{"formula": "missing oxygen atom in a low-density amorphous InGaZnO4 network of 5.24 g/cm³", "xc": "DD-PBE0", "remark": "a learned potential made the glass; not checked against measurements; in r2SCAN it would probably ionise first at most sites; a larger cell would probably lower r2SCAN's barrier at most sites", "standard deviation over sites of the lowest single-hop vacancy migration barrier, charge 0 [eV]": 0.67}